formula  symmetry  system  functional  Bader charge of the Sr atom in charge state -1 [e]
CuAu-ordered GaAlAs2  P-4m2  Sr on Ga's site, an ordered alloy  r2SCAN  1.40